{"formula": "MgAg2GeSe4", "sg": "No. 82", "case": "(100) surface, film thickness 11.9 Å", "xc": "HISS", "CBM depth below vacuum [eV]": 4.86}
{"formula": "strontium titanium fluoride SrTiF6", "sg": "No. 225", "case": "(110) surface, film thickness 9.1 Å", "xc": "HISS", "CBM depth below vacuum [eV]": 4.08}